[r²SCAN] TaW (#65), substitutional Mo impurity at the W site, 25% Mo: unit-cell parameter a = 3.228 Å, lattice constant b = 4.617 Å, c = 4.513 Å, ⟨dNN⟩ (dopant site, 8-fold coordination) = 2.795 Å, ΔV/V (per-atom volumes) = -0.205 %
[rVV10] WMoS₂Te₂ (#187), substitutional P impurity at the S site, 1 in 8: unit-cell parameter a = 3.389 Å, c = 13.31 Å, ⟨dNN⟩ (dopant site, 3-fold coordination) = 2.486 Å, ΔV/V (per-atom volumes) = -0.688 %
[GGA-PBEsol] SiC (#36), substitutional P impurity at the C site (site 1 of 2), under +2% of biaxial strain in the (11-20) plane, 1 in 16: unit-cell parameter a = 3.106 Å, lattice constant b = 5.441 Å, c = 10.28 Å, ⟨dNN⟩ (dopant site, 4-fold coordination) = 2.178 Å, ΔV/V (per-atom volumes) = 1.461 %
[DFT-LDA] ordered Ge₀.₅Si₀.₅O₂ (#7), substitutional B impurity at the Si site, 1 in 4: unit-cell parameter a = 4.871 Å, lattice constant b = 4.944 Å, c = 8.318 Å, ⟨dNN⟩ (dopant site, 4-fold coordination) = 1.449 Å, ΔV/V (per-atom volumes) = -6.276 %
[GGA-PBE] RbSnBr₃ (#166): unit-cell parameter a = 8.297 Å, c = 10.15 Å, mass density = 3.652 g/cm^3, average nearest-neighbour interatomic distance = 3.176 Å, average bond length from Rb to its 12 closest atoms = 4.148 Å
[GGA-PBE] YScAlN3 (Pm): unit-cell parameter a = 5.645 Å, lattice constant b = 3.180 Å, c = 7.876 Å
[GGA-PBEsol] Mg4ZnO5 (Immm), Cd substituting for Zn, 1 in 5: unit-cell parameter a = 3.004 Å, lattice constant b = 4.242 Å, c = 15.02 Å, ⟨dNN⟩ (dopant site, 6-fold coordination) = 2.241 Å, ΔV/V (per-atom volumes) = 1.657 %
[GGA-PBEsol] hexagonal WC (#187): unit-cell parameter a = 2.901 Å, c = 2.830 Å; vs measured: a = 2.906, c = 2.837 Å (X-ray diffraction)
[GGA-PBEsol] CuO (P63mc): unit-cell parameter a = 3.073 Å, c = 5.364 Å
[GGA-PBE] Na2Pt (Cmcm), Ag substituting for Pt, under +1.5% of biaxial strain in the (10-10) plane, 1 in 8: unit-cell parameter a = 5.014 Å, c = 6.226 Å, ⟨dNN⟩ (dopant site, 11-fold coordination) = 3.246 Å, ΔV/V (per-atom volumes) = 0.862 %
[GGA-PBEsol] Nb₂Ru₃Co₃ (#115), substitutional Au impurity at the Ru site (next to 4 Co, 4 Nb and 4 Ru), 8.33% Au: unit-cell parameter a = 3.757 Å, c = 7.395 Å, ⟨dNN⟩ (dopant site, 12-fold coordination) = 2.701 Å, ΔV/V (per-atom volumes) = 0.649 %
[GGA-PBEsol] CdSnO₃ (#12): unit-cell parameter a = 11.98 Å, lattice constant b = 3.257 Å, c = 7.339 Å, lattice parameter β (conventional cell) = 106.7 degrees